Co substituting for Ni at the (110) twin boundary in MnP-type NiSi (1.47 solute atoms per nm²) was studied in PBEsol (remark: not checked against measurements; the solute's site lies off the boundary plane), where its E_seg (best site, relative to the matching site in bulk NiSi, negative if bound) equals -0.03 eV.